r²SCAN+rVV10 predicts that a Cu3Au(111)/K-terminated cubic perovskite-structured KMgF3(001) stack (remark: this method failed a lab check: a work of adhesion's change between two substrates) has a work of separation of 0.320 J/m^2, a work of adhesion (capped at twice the metal surface energy) of 0.319 J/m^2 and a contact angle of 144 °.